Computed values

1. amorphous Ni$_{81}$Zr$_{19}$ (at.%): r²SCAN (remark: a learned potential made the glass; this method failed its lab check) vibrational thermal conductivity at 300 K 0.82 W/(m K)